Calculated properties

PET-OMat-S (machine-learned potential) run on Cs2ThBr6 (space group P-3m1) finished: modulus of rigidity (Hill average) = 2.71 GPa, E_Hill = 7.25 GPa, elastic stiffness constant C11 = 16.65 GPa, elastic stiffness constant C12 = 5.77 GPa, elastic stiffness constant C13 = 3.58 GPa, elastic stiffness constant C33 = 10.38 GPa
PBEsol run on CsTiO6I (space group P312) finished: modulus of rigidity (Hill average) = 21.47 GPa, E_Hill = 56.66 GPa, elastic stiffness constant C11 = 138.2 GPa, elastic stiffness constant C12 = 78.70 GPa, elastic stiffness constant C13 = 17.97 GPa
MACE-MPA-0 (machine-learned potential) run on ordered In0.5Ga0.5Sb (space group Cm) finished: modulus of rigidity (Hill average) = 21.86 GPa, E_Hill = 56.34 GPa, ν_VRH = 0.288, empirical Vickers hardness estimate = 3.302 GPa, speed of sound (longitudinal, polycrystalline) = 3.684 km/s, polycrystalline transverse sound velocity = 2.009 km/s
PET-OMat-S+D3(BJ) (machine-learned potential) run on CsGaSe2 (space group C2/c) finished: modulus of rigidity (Hill average) = 7.23 GPa, E_Hill = 18.62 GPa, ν_VRH = 0.287, speed of sound (longitudinal, polycrystalline) = 2.338 km/s, polycrystalline transverse sound velocity = 1.277 km/s, θ_D from the mean sound velocity = 131.2 K
MACE-MPA-0+D3(BJ) (machine-learned potential) run on RbK2LaBr6 (space group R3) finished: modulus of rigidity (Hill average) = 3.40 GPa, E_Hill = 9.35 GPa, elastic stiffness constant C11 = 19.00 GPa, elastic stiffness constant C12 = 12.44 GPa, elastic stiffness constant C13 = 9.18 GPa, elastic stiffness constant C33 = 14.67 GPa
PET-OMAD-S (machine-learned potential) run on Be4IrAl (space group F-43m) finished: modulus of rigidity (Hill average) = 145.1 GPa, E_Hill = 337.1 GPa, elastic stiffness constant C11 = 370.6 GPa, elastic stiffness constant C12 = 63.95 GPa, elastic stiffness constant C44 = 139.8 GPa, ν_VRH = 0.162
SevenNet-l3i5 (machine-learned potential) run on HgHfPd (space group P4/nmm) finished: modulus of rigidity (Hill average) = 20.67 GPa, E_Hill = 56.88 GPa, elastic stiffness constant C11 = 114.8 GPa, elastic stiffness constant C12 = 81.00 GPa, elastic stiffness constant C13 = 55.42 GPa, elastic stiffness constant C33 = 91.21 GPa
MACE-MPA-0 (machine-learned potential) run on HfW3C2As2 (space group P3m1) finished: modulus of rigidity (Hill average) = 97.36 GPa, E_Hill = 255.6 GPa, elastic stiffness constant C11 = 337.6 GPa, elastic stiffness constant C12 = 141.3 GPa, elastic stiffness constant C13 = 180.1 GPa, elastic stiffness constant C33 = 378.1 GPa
LDA run on ordered Sb2Se2Te0.5S0.5 (space group P2/m) finished: modulus of rigidity (Hill average) = 28.21 GPa, E_Hill = 70.15 GPa, max. Γ phonon freq. (computed cell) = 203.9 cm⁻¹, enthalpy of mixing ΔH_mix from the R-3m end members Sb2Se2Te and Sb2Se2S = 20.97 meV per atom, ν_VRH = 0.243
PET-MAD-S 1.6 (machine-learned potential) run on NbGa (space group Cmmm) (remark: doubtful: it relaxed to a cell whose proportions differ from the given one's by over 8%) finished: modulus of rigidity (Hill average) = 65.59 GPa, E_Hill = 166.9 GPa, ν_VRH = 0.272, speed of sound (longitudinal, polycrystalline) = 5.064 km/s, polycrystalline transverse sound velocity = 2.832 km/s, θ_D from the mean sound velocity = 368.6 K
PET-OMAD-S (machine-learned potential) run on Ca2CuAuZn4Sn2 (space group Amm2) finished: modulus of rigidity (Hill average) = 18.99 GPa, E_Hill = 51.83 GPa, max. Γ phonon freq. (computed cell) = 226.7 cm⁻¹, enthalpy of mixing ΔH_mix from the I4mm end members CaAuZn2Sn and CaCuZn2Sn = -2.267 meV per atom, ν_VRH = 0.365, speed of sound (longitudinal, polycrystalline) = 3.588 km/s
PET-OMat-S (machine-learned potential) run on CdGa2Se3Te (space group P1) finished: modulus of rigidity (Hill average) = 17.62 GPa, E_Hill = 44.27 GPa, ν_VRH = 0.257, speed of sound (longitudinal, polycrystalline) = 3.255 km/s, polycrystalline transverse sound velocity = 1.863 km/s, θ_D from the mean sound velocity = 201.0 K